formula	system	method	remark	shortest edge of the pseudocubic cell [Å]	middle edge of the pseudocubic cell [Å]	longest edge of the pseudocubic cell [Å]
tetragonal (P42/nmc) phase of Hf0.5Zr0.5O2 doped with Nd on 12.5% of cation sites, with 3.12% of the O sites vacant for charge compensation	zero pressure, one Hf14Zr14Nd4O62 SQS	DFT-HSE06	not checked against measurements	5.135	5.139	5.179
Mg-doped monoclinic ZrO2 (P21/c) with Mg on 6.25% of cation sites and charge-compensating vacancies on 3.12% of O sites	zero pressure, one Zr30Mg2O62 SQS	r2SCAN+rVV10	not checked against measurements	5.143	5.183	5.309